| Formula | Space group | System | Method | Remark | Result | experiment |
|---|---|---|---|---|---|---|
| hexagonal scandium rhodium arsenide (Sc6RhAs2) | P-62m | (10-10) face, 6.3 Å film | r2SCAN+SOC | - | mean density of states in a window of roughly ±0.2 eV centred on EF 0.954 states/eV per atom | - |
| cubic Se | Pm-3m | (111) face, 6.4 Å film | r2SCAN | doubtful | vacuum work function 5.17 eV | Se (gray, P3121): work function 5.9 eV (listed as electronic, not thermal, work function) |
| rhombohedral potassium bromide (KBr3) | R-3m | (10-10) face, 10.7 Å film | HISS | doubtful: it includes the strain energy of another functional's geometry | surface energy 0.11 J/m^2 | - |
| tetragonal intermetallic CaMg2Cu4 | I4/mmm | (100) face, 9.9 Å film | HSE06 | doubtful | mean density of states in a window of roughly ±0.2 eV centred on EF 0.355 states/eV per atom | - |
| rock-salt AgCl | Fm-3m | (001) face, 8.2 Å film | LDA | - | conduction band minimum below the vacuum level 4.95 eV | AgCl (Fm-3m): electron affinity 3 eV |
| monoclinic Cu3InP2O8 | C2/m | - | r2SCAN | - | calculated VBM–CBM gap 0.89 eV | - |
| orthorhombic titanium ruthenium silicide (TiRuSi) | Pnma | Ge atom occupying a Si lattice site (Ge_Si), 1 in 8 | HSE06 | - | ΔE_sub 0.71 eV | - |
| Ir2NiGe4 | - | (001) film, about 11 Å thick (on the ordered crystal's own axes) | r2SCAN | - | mean density of states in a window of roughly ±0.2 eV centred on EF 0.478 states/eV per atom | - |
| Ti2AlO5 | Cmcm | (001) surface, 4.8 Å film | SevenNet-0 (machine-learned potential) | - | surface energy 0.92 J/m^2 | - |
| monoclinic intermetallic V4CoRh5Pt2 | C2/m | - | MACE-MPA-0 (machine-learned potential) | - | K0 238 GPa | - |
| orthorhombic intermetallic Zr5In | Cmmm | (100) face, 6.6 Å film | r2SCAN | - | mean density of states in a window of roughly ±0.2 eV centred on EF 1.287 states/eV per atom | - |
| orthorhombic palladium tin sulfide (PdSnS) | Pca2_1 | - | PET-MAD-S 1.6 (machine-learned potential) | - | mean atomic volume 19.6 A^3/atom | - |
| tetragonal magnesium platinum arsenide (MgPt5As) | P4/mmm | Si atom occupying an As lattice site (Si_As), 1 in 4 | TPSS | doubtful: it includes the strain energy of another functional's geometry | ΔE_sub -1.17 eV | - |
| monoclinic indium gallium aluminum nitride (In2Ga2Al3N7) | Cm | Mg atom occupying an Al lattice site (Mg_Al) (site 3 of 3), 1 in 6 | r2SCAN | - | ΔE_sub 3.12 eV | - |
| HfV8Mo3 | P3m1 | - | r2SCAN | - | mean atomic volume 14.6 A^3/atom | - |
| tetragonal ordered AlAs0.5Sb0.5 | I-42d | - | r2SCAN | - | unit-cell parameter a 5.930 Å; lattice parameter c 11.82 Å | - |